DFT results

At the hybrid DFT (HSE06) level, a (110)-oriented ZrIr2Zn surface [Fm-3m, No. 225] (4.4 Å slab) (remark: doubtful: it includes the strain energy of another functional's geometry) shows a surface energy of 2.06 J/m2.
According to DFT (r2SCAN), the point defect Al_Ag^0 (next to 2 Ag, 5 Al and 5 Co) in Co3Ag2Al3 [C2, No. 5] (supercell size: 32 atoms) has a density of states within about 0.4 eV of the Fermi level of 0.402 states/eV per atom, a spin polarisation near the Fermi level of -26.90 %, a net spin moment of the cell of 17.41 μB and a largest spin moment on one atom of 1.630 μB.
According to DFT (r2SCAN), a (010)-oriented CN surface [Pnnm, No. 58] (10.6 Å slab) has a surface energy of 2.25 J/m2.
At the DFT (PBEsol) level, the (100) surface of rutile GeO2 [P42/mnm] (8.9 Å film) shows a surface energy of 1.05 J/m2.